DFT results

* Sc3La3As2S (space group Cm, No. 8): DFT-PBEsol E_f -1.09 eV atom⁻¹
* ZnAg (space group Fd-3m): SevenNet-0 (machine-learned potential) E_f -0.05 eV atom⁻¹ [measured: ZnAg (phase not stated): formation enthalpy -0.0737 eV/atom (298 K)]
* Hf3Zr5N8 (space group P3m1): DFT-HSE06 E_f -1.79 eV atom⁻¹
* Pd4W3V5 (space group I4mm, No. 107): DFT-HSE06 E_f -0.10 eV atom⁻¹